Simulation summary

Formula, Space group, System, Theory, Result
tetragonal TaAl(110) surface, #123, 6.0 Å film, DFT (PBEsol), mean NN distance 2.787 Å; vertical distance between the film's topmost and bottommost nuclei 4.019 Å; smallest interatomic separation 2.750 Å
trigonal VS2, #164, "free-standing 2D crystal, 1 layer", PBE+D3(BJ), mean NN distance 2.338 Å; vertical distance between the top and bottom atoms 2.955 Å; lattice constant a 3.138 Å
rosiaite-type SrSb2O6(11-20) surface, -, 5.4 Å film, DFT (PBE), mean NN distance 1.993 Å; vertical distance between the film's topmost and bottommost nuclei 4.500 Å; smallest interatomic separation 1.865 Å
tetragonal Y2Pd2Pb(100) surface, #127, 3.9 Å film, r2SCAN meta-GGA, mean NN distance 2.849 Å; vertical distance between the film's topmost and bottommost nuclei 2.147 Å; smallest interatomic separation 2.787 Å
rhombohedral ordered PbSe0.5Te0.5(11-20) surface, #166, 6.7 Å film, DFT (PBEsol), mean NN distance 3.028 Å; vertical distance between the film's topmost and bottommost nuclei 4.547 Å; smallest interatomic separation 2.970 Å
tetragonal SnSb(100) surface, #119, 5.9 Å film, DFT (PBEsol), mean NN distance 3.057 Å; vertical distance between the film's topmost and bottommost nuclei 3.358 Å; smallest interatomic separation 3.057 Å
CoFe, P-6m2, "(11-20) surface, 5.0 Å film", DFT (PBE), mean NN distance 2.396 Å; vertical distance between the film's topmost and bottommost nuclei 3.645 Å; smallest interatomic separation 2.374 Å
cubic ReSTe(001) surface, #216, 5.0 Å film, DFT (PBEsol), mean NN distance 2.445 Å; vertical distance between the film's topmost and bottommost nuclei 3.314 Å; smallest interatomic separation 2.297 Å